1. Sc4CP2 (I4/mmm, No. 139): HSEsol theoretical band gap 0.00 eV
2. NaAlAsH (P63mc): HSE06 formation enthalpy -0.52 eV atom⁻¹
3. TiZr3SiGe (P-6m2): MACE-MPA-0 (machine-learned potential) min. optical phonon freq. at Γ (imag. as negative) 75.78 cm-1
4. TiMnPt2 (P4/mmm): PBEsol+SOC D(E) averaged from about 0.2 eV below to about 0.2 eV above E_F 0.726 states/eV per atom, largest atomic spin magnetic moment 2.926 μB, magnitude of the largest atomic orbital magnetic moment 0.040 μB
5. niobium(IV) fluoride (NbF4) (I4/mmm, No. 139), (001) in-plane biaxial strain of +2%: HISS theoretical band gap 0.00 eV
6. Hf4Ru3Co (Pmmm), +0.5% biaxial strain in the (001) plane: r²SCAN net magnetization 0.16 Bohr magnetons per atom
7. ZnMgO2 (C2/m, No. 12), (001) in-plane biaxial strain of +1.5%: r²SCAN orientationally averaged effective hole mass (harmonic average) 1.058 m₀, E_strained − E_unstrained 4.598 meV per atom, mean in-plane stress σ_∥ (positive = tensile) 5.203 GPa
8. LaGd2SnO (P4/mmm): PBEsol (remark: not the ground state) formation enthalpy -1.59 eV atom⁻¹